Simulation summary

zinc-blende gallium arsenide in F4̄3m, no. 216, pair made of a beryllium dopant on a gallium site and a nitrogen dopant on an arsenic site, charge -1, atom: Ga with 1 N at 2.06 Å and 3 As at 2.51 to 2.53 Å, 2.1 Å from the defect; PBEsol ΔSCF on r2SCAN geometries (remark: such values missed their lab check, which had only other elements; one k-point can split like atoms by about 0.3 eV); Ga 2p core-level shift relative to the perfect crystal: 0.05 eV
amorphous indium gallium oxide with an atomic In:Ga ratio of 1:1, Ga atom (neighbours O at 1.84, 1.88 and 1.92 Å; H at 1.55 Å; nearest metal In at 3.02 Å; 1.55 Å from the defect) at interstitial H (charge -1; as H on metal; nearest metals Ga at 1.5 Å, In at 2.3 Å, Ga at 3.2 Å, In at 3.3 Å and Ga at 3.3 Å); LAK ΔSCF on r2SCAN geometries (remark: not checked against measurements; a learned potential made the glass; usually not the lowest form at this charge; without the cell's charged background, about 0.2 eV higher per unit of positive charge); Ga 2p chemical shift in binding energy, referenced to the average of all Ga sites in the defect-free film: -0.02 eV
Al₂O₃/Al₀.₂₅Ga₀.₇₅N(0001) stack, Ga atom (bonded to 1 O at 1.88 Å, 2 N at 1.91 Å and 1 F at 1.92 Å; bonded to the added F; 0.8 Å into the Al0.25Ga0.75N from the interface at the Ga face (0001) of Al0.25Ga0.75N) at an N vacancy with added F (charge 0; 0.6 Å into the Al0.25Ga0.75N from the interface at the Ga face (0001) of Al0.25Ga0.75N) in a stack; r2SCAN ΔSCF on HSE06 geometries (remark: atoms' shifts narrowly missed their lab check; one small model of the interface; the glass has partly ordered); Ga 2p CLS vs. the mean BE in the defect-free Al₀.₂₅Ga₀.₇₅N interior: 1.11 eV
amorphous multicomponent oxide with In, Ga and Zn cations in a mole ratio of 2:3:1, Ga atom (neighbours O at 1.88, 1.92, 1.94 and 2.00 Å; H at 1.61 Å; nearest metal Ga at 2.99 Å; 1.61 Å from the defect) at an O vacancy holding one H (charge -1; as H on metal; the missing O was bonded to 1 In, 2 Ga and 1 Zn; nearest metals In at 1.6 Å, Ga at 2.0 Å, Ga at 2.1 Å, Zn at 2.7 Å and Ga at 3.5 Å); LAK ΔSCF on r2SCAN geometries (remark: not checked against measurements; a learned potential made the glass; it may ionize in a larger cell; metals trap two of the electrons, and in HSE06 such forms are almost never as stable as charge +1; without the cell's charged background, about 0.2 eV higher per unit of positive charge); Ga 2p chemical shift in binding energy, referenced to the average of all Ga sites in the defect-free film: -0.31 eV
amorphous In-Ga oxide (In:Ga = 1:2), Ga atom (with a share of the trapped electrons; neighbours O at 1.85, 1.86 and 2.00 Å; nearest metal In at 2.79 Å; 1.47 Å from the defect) at an O vacancy (charge 0; the missing O was bonded to 2 In and 1 Ga; nearest metals Ga at 1.5 Å, In at 1.8 Å, In at 2.3 Å, Ga at 3.4 Å and Ga at 3.4 Å); LAK ΔSCF on r2SCAN geometries (remark: not checked against measurements; a learned potential made the glass); Ga 2p chemical shift in binding energy, referenced to the average of all Ga sites in the defect-free film: -0.47 eV
Si₃N₄/Al₀.₂₅Ga₀.₇₅N structure with polar interfaces, Ga atom (bonded to 3 N at 1.95 to 1.97 Å; 1.7 Å from the defect's centre; 0.6 Å into the Al0.25Ga0.75N from the interface at the metal face (0001) of Al0.25Ga0.75N) at an N vacancy (charge +1; 1.2 Å into the amorphous Si3N4 from the interface at the metal face (0001) of Al0.25Ga0.75N) in a stack; r2SCAN ΔSCF on HSE06 geometries (remark: atoms' shifts narrowly missed their lab check; one small model of the interface); Ga 2p CLS vs. the mean BE in the defect-free Al₀.₂₅Ga₀.₇₅N interior: 0.46 eV
monoclinic zirconia, pair made of a gallium dopant on a zirconium site and an yttrium dopant on a zirconium site, charge -2, atom: Ga with 6 O at 1.91 to 2.18 Å, part of the defect; r2SCAN ΔSCF (remark: such values missed their lab check, which had only other elements); ΔE_B(Ga 2p) relative to Ga_Zr (q = -1): -0.27 eV; initial-state Ga 2p binding-energy shift with respect to the Ga_Zr defect with charge -1: -0.28 eV; core-hole screening contribution to the Ga 2p binding-energy shift with respect to substitutional Ga_Zr with charge -1: 0.01 eV
underdense amorphous InGaZnO₄ of density 5.24 g/cm³, Ga atom (neighbours O at 1.81, 1.81, 1.86 and 1.88 Å; nearest metal Zn at 2.79 Å; 2.4 Å from the defect) at interstitial H (charge +1; as a hydroxyl; nearest metals Ga at 2.4 Å, In at 2.6 Å, Zn at 2.7 Å, Ga at 2.9 Å and Zn at 3.4 Å); r2SCAN ΔSCF (remark: not checked against measurements; a learned potential made the glass; without the cell's charged background, about 0.2 eV higher per unit of positive charge); Ga 2p chemical shift in binding energy, referenced to the average of all Ga sites in the defect-free film: 0.47 eV
α-gallium nitride, pair made of a scandium dopant on a gallium site and interstitial hydrogen, charge +1, atom: Ga with 4 N at 1.91 to 2.05 Å, 2.1 Å from the defect; r2SCAN ΔSCF (remark: such values missed their lab check, which had only other elements); Ga 2p core-level shift relative to the perfect crystal: 0.79 eV; initial-state term of ΔE_B(Ga 2p) (defective minus perfect crystal): 0.82 eV; final-state term of the Ga 2p CLS (referenced to the defect-free bulk): -0.03 eV
amorphous multicomponent oxide with In, Ga and Zn cations in a mole ratio of 1:1:4, nearest metal to an H on metal at an O vacancy holding one H (charge -1; with two electrons trapped on metals); LAK ΔSCF on r2SCAN geometries (remark: not checked against measurements; a learned potential made the glass; without the cell's charged background, about 0.2 eV higher per unit of positive charge; most sites may ionize in a larger cell; some sites include a lasting rearrangement of the glass; most sites are probably less stable than at charge +1); Ga 2p XPS binding-energy shift from the element's average in the defect-free film (mean over 5 Ga-occupied sites): 0.03 eV; lowest Ga 2p binding energy shift among 5 Ga sites with respect to the Ga average in the defect-free film: -0.26 eV; XPS binding-energy shift of Ga 2p from the gallium average in the defect-free film (highest value among 5 sites where the probed atom is Ga): 0.23 eV; Zn 2p XPS binding-energy shift from the element's average in the defect-free film (mean over 16 Zn-occupied sites): 0.14 eV; lowest Zn 2p binding energy shift among 16 Zn sites with respect to the Zn average in the defect-free film: -0.54 eV; XPS binding-energy shift of Zn 2p from the zinc average in the defect-free film (highest value among 16 sites where the probed atom is Zn): 0.62 eV
zinc-blende gallium phosphide, silicon dopant on a phosphorus site, charge -1, atom: Ga with 1 Si at 2.35 Å and 3 P at 2.37 Å, 2.3 Å from the defect; r2SCAN ΔSCF (remark: such values missed their lab check, which had only other elements; one k-point can split like atoms by about 0.3 eV); Ga 2p core-level shift relative to the perfect crystal: -0.75 eV; initial-state term of ΔE_B(Ga 2p) (defective minus perfect crystal): -0.68 eV; final-state term of the Ga 2p CLS (referenced to the defect-free bulk): -0.07 eV
amorphous indium gallium oxide with an atomic In:Ga ratio of 2:1, Ga atom (neighbours O at 1.84, 1.88, 1.88 and 1.91 Å; nearest metal In at 3.17 Å), quenched structure 6, no defects; r2SCAN ΔSCF (remark: not checked against measurements; a learned potential made the glass); Ga 2p chemical shift in binding energy, referenced to the average of all Ga sites in the defect-free film: 0.02 eV
amorphous gallium zinc oxide with an atomic Ga:Zn ratio of 5:1, Ga atom (with a share of the trapped electrons; neighbours O at 1.86, 1.91 and 1.92 Å; nearest metal Ga at 2.49 Å; 1.53 Å from the defect) at an O vacancy (charge 0; the missing O was bonded to 3 Ga; nearest metals Ga at 1.5 Å, Ga at 1.5 Å, Ga at 2.4 Å, Ga at 2.9 Å and Ga at 3.3 Å); r2SCAN ΔSCF (remark: not checked against measurements; a learned potential made the glass); Ga 2p chemical shift in binding energy, referenced to the average of all Ga sites in the defect-free film: -0.94 eV
amorphous multicomponent oxide with In, Ga and Zn cations in a mole ratio of 1:4:1, Ga atom (neighbours O at 1.83, 1.90, 1.94, 1.99 and 2.05 Å; nearest metal Ga at 2.89 Å; 2.41 Å from the defect) at interstitial H (charge +1; as a hydroxyl; nearest metals Ga at 2.4 Å, Ga at 2.4 Å, Ga at 2.8 Å, Zn at 3.0 Å and Ga at 3.1 Å); HSE06 ΔSCF on r2SCAN geometries (remark: not checked against measurements; a learned potential made the glass; without the cell's charged background, about 0.2 eV higher per unit of positive charge); Ga 2p chemical shift in binding energy, referenced to the average of all Ga sites in the defect-free film: 0.20 eV
amorphous Ga2O3, Ga atom (with a share of the trapped electrons; neighbours O at 1.89, 1.91 and 2.00 Å; nearest metal Ga at 2.46 Å; 2.48 Å from the defect) at interstitial H (charge -1; as a hydroxyl; nearest metals Ga at 2.5 Å, Ga at 2.6 Å, Ga at 3.1 Å, Ga at 3.1 Å and Ga at 3.2 Å); LAK ΔSCF on r2SCAN geometries (remark: not checked against measurements; a learned potential made the glass; metals trap two of the electrons; includes a lasting rearrangement of the glass; without the cell's charged background, about 0.2 eV higher per unit of positive charge); Ga 2p chemical shift in binding energy, referenced to the average of all Ga sites in the defect-free film: -0.82 eV
amorphous In-Ga-Zn oxide (In:Ga:Zn = 1:3:2), nearest metal to an H on metal at an O vacancy holding two H (charge +2); LAK ΔSCF on r2SCAN geometries (remark: not checked against measurements; a learned potential made the glass; without the cell's charged background, about 0.2 eV higher per unit of positive charge; some sites include a lasting rearrangement of the glass); Ga 2p XPS binding-energy shift from the element's average in the defect-free film (mean over 7 Ga-occupied sites): 0.45 eV; lowest Ga 2p binding energy shift among 7 Ga sites with respect to the Ga average in the defect-free film: -0.20 eV; XPS binding-energy shift of Ga 2p from the gallium average in the defect-free film (highest value among 7 sites where the probed atom is Ga): 0.89 eV